Simulation summary

## diffusion of the Ti self-interstitial along the Σ13 (510)[001] symmetric tilt grain boundary in rock-salt TiN
RPBE results
remark: not checked against measurements
energy change on moving the defect from bulk TiN to the boundary (negative if energetically favourable): -8.05 eV